Calculated properties

With optB88-vdW, we obtain for a neutral aluminum-on-niobium antisite defect (site 1 of 2) in Al₄Nb₃C₆ (space group #166) (52-atom cell) an electronic density of states near the Fermi level (within about 0.4 eV) of 0.241 states/eV per atom. With DFT (PBEsol), we obtain for Ba5SrLa2In8 (space group I4/mmm) an electronic density of states near the Fermi level (within about 0.4 eV) of 0.734 states/eV per atom, a polycrystalline shear modulus in the Voigt-Reuss-Hill approximation of 17.02 GPa, a Hill-averaged Young's modulus of 43.39 GPa, a highest Γ-point phonon frequency of the simulation cell of 129.5 cm-1, a Poisson's ratio (Voigt–Reuss–Hill average) of 0.275 and a polycrystalline longitudinal elastic wave velocity vl of 3.023 km/s. With r2SCAN+SOC, we obtain for a molybdenum dopant on a tantalum site in TiSi₃TaC₅ (space group #156) (1 in 4) an electronic density of states near the Fermi level (within about 0.4 eV) of 0.178 states/eV per atom. With vdW-DF-cx, we obtain for a lead dopant on a gold site in TiAu₄ (space group #12) (1 in 24) an electronic density of states near the Fermi level (within about 0.4 eV) of 0.753 states/eV per atom.